First-principles data

According to r2SCAN meta-GGA, hexagonal Ca₂FeCuAs₂ (space group P6̄m2, hexagonal) has a density of 4.74 g/cm³, an energy relative to competing phases of 164 meV per atom, a cohesive energy Ec of 3.82 eV atom⁻¹ and a DOS at EF of 0.09 per eV per atom. At the r2SCAN meta-GGA level, monoclinic Au₄ZrO₄ (space group C2, monoclinic) shows a heat of formation of -1.2 eV atom⁻¹. At the HSE06 hybrid DFT level, samarium tantalum oxynitride perovskite (remark: 4f levels left out) shows a calculated lowest direct bandgap of 1.82 eV. At the r²SCAN+rVV10 level, monoclinic Rb₃Cr₂Se₄ (space group C2/c, monoclinic) shows a mean atomic volume of 31 A^3/atom. According to r²SCAN+rVV10, TaMoSe4 (space group Pmmn) has a mean atomic volume of 22 A^3/atom. At the r2SCAN meta-GGA level, monoclinic CaTi₂Te₅ (space group C2/m, monoclinic) shows a heat of formation of -1.1 eV atom⁻¹. According to r²SCAN+rVV10, trigonal Cr₂Al (space group P3̄m1, trigonal) has a mean atomic volume of 13 A^3/atom. At the r²SCAN+rVV10 level, orthorhombic Y₃CuAs₂O₂ (space group Pnma, orthorhombic) shows a density of 5.85 g/cm³, an energy relative to competing phases of 36 meV per atom and a cohesive energy Ec of 5.99 eV atom⁻¹. At the r2SCAN meta-GGA level, hexagonal Mg₂Fe₆Ni₆As₇ (space group P6̄, hexagonal) shows a density of 7.28 g/cm³, an energy relative to competing phases of 112 meV per atom, a cohesive energy Ec of 3.97 eV atom⁻¹ and a DOS at EF of 0.48 per eV per atom. At the r²SCANh level, monoclinic NaAgAl₂S₄ (space group Pc, monoclinic) shows a calculated lowest direct bandgap of 4.00 eV, a calculated energy gap including spin-orbit interaction of 3.66 eV, a density of 2.93 g/cm³ and an energy relative to competing phases of 11 meV per atom. According to r2SCAN meta-GGA, orthorhombic MnPd₄B (space group Cmmm, orthorhombic) has a net magnetization of 0.0 Bohr magnetons per atom. According to r²SCAN+U, tetragonal CuFe₂O₂F₄ (space group P4₂nm, tetragonal) has a shear elastic modulus of 41 GPa and a Young's modulus of 111 GPa.